[PBE+D3(BJ)] MnBi2Te4 [R-3m], sheet, 2 layers: cleaving energy = 0.45 J/m²